{"compound": "orthorhombic OsRuPu₂B₈", "space_group": "Amm2", "method": "HSE06", "remark": "not the ground state", "DOS near E_F (about ±0.4 eV) [states/eV per atom]": 0.118, "electron spin polarization in an energy window around E_F [%]": 22.08, "largest local magnetic moment (spin contribution) [μB]": 4.413}
{"compound": "tetragonal SnV₂Ti", "space_group": "P4₂/mmc", "system": "Nb at the Ti position, 25% Nb substitution", "method": "LDA", "remark": "doubtful: the cells may differ in a second way, such as a distortion that only some of them made, so their differences needn't come from the stated change", "DOS near E_F (about ±0.4 eV) [states/eV per atom]": 1.393}
{"compound": "monoclinic SnSi₅C₄Ge₂", "space_group": "Pm", "system": "neutral vacancy on the Si sublattice (site 2 of 5), supercell of 24 atoms", "method": "HISS+SOC", "remark": "doubtful", "DOS near E_F (about ±0.4 eV) [states/eV per atom]": 0.089}
{"compound": "tetragonal V₂LaSi₂C", "space_group": "P4/mmm", "system": "Pb at the Si position, substituted fraction x = 1/8", "method": "OFR2", "DOS near E_F (about ±0.4 eV) [states/eV per atom]": 0.665}
{"compound": "Ti6CSb2", "space_group": "P-62m", "method": "r²SCAN", "DOS near E_F (about ±0.4 eV) [states/eV per atom]": 0.841}
{"compound": "tetragonal Au₂NiSc₃", "space_group": "P4/mmm", "system": "Pt at the Au position, substituted fraction x = 1/8", "method": "BEEF-vdW", "DOS near E_F (about ±0.4 eV) [states/eV per atom]": 0.819}
{"compound": "A15 PtTi₃", "system": "Pd at the Pt position, substituted fraction x = 1/8", "method": "HSE06", "DOS near E_F (about ±0.4 eV) [states/eV per atom]": 0.861}
{"compound": "hexagonal Pd₃Fe", "space_group": "P6₃/mmc", "system": "neutral B in an interstitial position, supercell of 24 atoms", "method": "r²SCAN", "DOS near E_F (about ±0.4 eV) [states/eV per atom]": 0.623, "electron spin polarization in an energy window around E_F [%]": -54.85, "total magnetization of the cell [μB]": 25.75, "largest local magnetic moment (spin contribution) [μB]": 3.584}
{"compound": "monoclinic V₂NiSe₆", "space_group": "C2/m", "system": "Ti at the vanadium position, substituted fraction x = 1/6", "method": "rVV10", "DOS near E_F (about ±0.4 eV) [states/eV per atom]": 0.420}
{"compound": "tetragonal InAg₅Ca", "space_group": "I4̄m2", "system": "neutral vacancy on the In sublattice, supercell of 28 atoms", "method": "r²SCAN", "DOS near E_F (about ±0.4 eV) [states/eV per atom]": 0.333}
{"compound": "tetragonal Cu₂Ca₃O₄Cl₂", "space_group": "I4/mmm", "method": "LDA", "DOS near E_F (about ±0.4 eV) [states/eV per atom]": 0.147}
{"compound": "hexagonal Pt₈CaSrB₂", "space_group": "P6/mmm", "system": "C at the B position, 25% C substitution", "method": "HISS+SOC", "DOS near E_F (about ±0.4 eV) [states/eV per atom]": 0.312}
{"compound": "La5Pd2Au", "space_group": "I4/mcm", "system": "neutral La vacancy (12-fold site), 32-atom cell", "method": "PBEsol", "DOS near E_F (about ±0.4 eV) [states/eV per atom]": 1.143}
{"compound": "tetragonal PdKRb₂F₆", "space_group": "I4/m", "method": "HSE06", "DOS near E_F (about ±0.4 eV) [states/eV per atom]": 0.279}
{"compound": "hexagonal Sc₄As₃Te", "space_group": "P6₃/mmc", "system": "Bi at the As position (site 1 of 2), 16.7% Bi substitution", "method": "HSE03", "DOS near E_F (about ±0.4 eV) [states/eV per atom]": 0.310}
{"compound": "orthorhombic In₅N₂PAs₂", "space_group": "Imm2", "method": "vdW-DF2", "DOS near E_F (about ±0.4 eV) [states/eV per atom]": 0.053}